Simulation summary

Calculations on Ba2AgBiO6 (space group C2/m) with r²SCAN shifted to the HSE06 gap yield a refractive index at long wavelengths of 2.55, an electronic permittivity of 6.52, a refractive index at 589 nm of 3.21, a birefringence at long wavelengths of 0.394, a birefringence at 589 nm of 0.606 and an onset of direct absorption at 1 per μm of 2.04 eV.

With r²SCAN shifted to the HSE06 gap, we obtain for F$_{12}$Rb$_{2}$RuZn$_{3}$ (space group R-3m) a refractive index at long wavelengths of 1.51, an electronic permittivity of 2.27, a refractive index at 589 nm of 1.53, a birefringence at long wavelengths of 0.002, a birefringence at 589 nm of 0.007 and an onset of direct absorption at 1 per μm of 2.64 eV.

Calculations on Li4RhZrO6 (space group C2) with r²SCAN shifted to the HSE06 gap yield a refractive index at long wavelengths of 2.29, an electronic permittivity of 5.23, a refractive index at 589 nm of 2.23, a birefringence at long wavelengths of 0.288, a birefringence at 589 nm of 1.059 and an onset of direct absorption at 1 per μm of 1.80 eV.

With r²SCAN+U shifted to the HSE06 gap, we obtain for F$_{7}$Fr$_{3}$Ni$_{2}$ (space group I4/mmm) a refractive index at long wavelengths of 1.64, an electronic permittivity of 2.69, a refractive index at 589 nm of 1.65, a birefringence at long wavelengths of 0.000, a birefringence at 589 nm of 0.001 and a Abbe number of 68.